SnGeSeTe (R3m), +3.38% shear strain between [0001] and [1-100] by HSE06@PBE => calculated smallest direct gap 0.550 eV
Pb2ZrHfO6 (I4mm) by WC => calculated smallest direct gap 2.542 eV